trigonal Co2TiAsP (P3m1), 1:1 superlattice / WC (remark: doubtful: the average over energy may be far from the value at the Fermi level itself, and can even change the other way) / near-Fermi-level density of states (DOS, window half-width ≈ 0.4 eV) 0.814 states/eV per atom
Ti3Nb (Pmmn) / GGA-PBEsol / near-Fermi-level density of states (DOS, window half-width ≈ 0.4 eV) 1.344 states/eV per atom
hexagonal Al3CuTi2 (P-6m2) / HSE / near-Fermi-level density of states (DOS, window half-width ≈ 0.4 eV) 0.269 states/eV per atom
hexagonal Al3CuTiSc (P-6m2), 2:2 superlattice / r²SCAN / near-Fermi-level density of states (DOS, window half-width ≈ 0.4 eV) 0.542 states/eV per atom
cubic AsTe (Fm-3m) / r²SCAN / near-Fermi-level density of states (DOS, window half-width ≈ 0.4 eV) 0.476 states/eV per atom
L12 TiIr3 (Pm-3m) / r²SCAN / near-Fermi-level density of states (DOS, window half-width ≈ 0.4 eV) 0.693 states/eV per atom
orthorhombic CoScBC (Pmm2), 2:2 superlattice / GGA-PBEsol / near-Fermi-level density of states (DOS, window half-width ≈ 0.4 eV) 0.585 states/eV per atom
cubic Pd3Hf (Pm-3m) / HSE / near-Fermi-level density of states (DOS, window half-width ≈ 0.4 eV) 0.255 states/eV per atom
tetragonal Bi4InAlSr2 (P4/mmm), 1:1 superlattice / HISS+SOC (remark: doubtful: the k-mesh, or the interpolation on it, may be too coarse) / near-Fermi-level density of states (DOS, window half-width ≈ 0.4 eV) 0.410 states/eV per atom
tetragonal CoFeZr4 (I422) / GGA-PBEsol / near-Fermi-level density of states (DOS, window half-width ≈ 0.4 eV) 1.096 states/eV per atom
ZrWSe4 (Cm) / r2SCAN+D3(BJ) / near-Fermi-level density of states (DOS, window half-width ≈ 0.4 eV) 0.467 states/eV per atom
rhombohedral In2Ru4WTa (R-3m), 1:1 superlattice / v2-sregTM / near-Fermi-level density of states (DOS, window half-width ≈ 0.4 eV) 0.819 states/eV per atom
NiPtAl4 (P4/mmm), 1 + 1 superlattice / HSEsol / near-Fermi-level density of states (DOS, window half-width ≈ 0.4 eV) 0.331 states/eV per atom
hexagonal GaPt2V (P6_3/mmc) / DFT-LDA / near-Fermi-level density of states (DOS, window half-width ≈ 0.4 eV) 1.219 states/eV per atom / spin polarization around the Fermi energy 3.71 % / maximum local spin moment 0.056 Bohr magnetons
orthorhombic Pt3Pd3Nb2 (Pmmn), 2:2 superlattice / HSE / near-Fermi-level density of states (DOS, window half-width ≈ 0.4 eV) 0.349 states/eV per atom
YSiGe (P6/mmm), 4 + 4 superlattice / HSE / near-Fermi-level density of states (DOS, window half-width ≈ 0.4 eV) 0.441 states/eV per atom